Crystal, Functional, Remark, Stable charge state at midgap Fermi level [e]
Mn interstitial impurity inside a free-standing trigonal-prismatic (2H) WSe2 monolayer, r2SCAN+rVV10, -, 0.00
vacancy–substitutional complex V_S–Hf_W in a freestanding 2H-WS2 sheet, rev-vdW-DF2, -, -1
hydrogen adatom on a free-standing trigonal-prismatic (2H) MoSe2 monolayer, rev-vdW-DF2, -, 0.00
Ni interstitial impurity inside a free-standing trigonal-prismatic (2H) MoS2 monolayer, rev-vdW-DF2, a further charge may be stable, 0.00